First-principles data

| Crystal | Space group | Functional | Product λ⟨ω²⟩ of EPC constant and mean square phonon frequency [meV²] | r2SCAN logarithmically averaged phonon energy ħω_log, with the spin-orbit coupling correction if any [meV] |
|---|---|---|---|---|
| TiIn$_{3}$ | I4/mmm | r2SCAN meta-GGA | 55.4 | 13.4 |